Within HISS, a regular Si-Si bond with added 2 F near the interface of Si4O5N2 on Si(001) (1.0 Å into the Si from interface 1) (remark: one site in one model; not checked against measurements) is found to have an E_b relative to 2 free F atoms (positive if bound), at fixed charge q = 0 of 9.38 eV, a binding energy (positive if bound) relative to 2 free F atoms (Fermi level at the VBM of Si) of 9.38 eV, a binding energy (positive if bound) relative to 2 free F atoms (Fermi level at mid-gap of Si) of 9.38 eV and a binding energy (positive if bound) relative to 2 free F atoms (Fermi level at the CBM of Si) of 9.38 eV.

A C atom (bonded to 3 H and C) of intact adsorbed EtOH on adsorbate-free Co(0001) (coverage 1.19 per nm²) was studied in r²SCAN ΔSCF on r²SCAN+rVV10 geometries (remark: not checked against measurements; the hole is probably overscreened in this small cell), where its core-level C 1s binding-energy shift (relative to C bonded to 3 H and C in gaseous EtOH, after adding the adsorbate-free surface's work function) equals -0.74 eV and its final-state (screening) part of the C 1s shift (relative to C bonded to 3 H and C in gaseous EtOH, after adding the adsorbate-free surface's work function) equals -2.18 eV.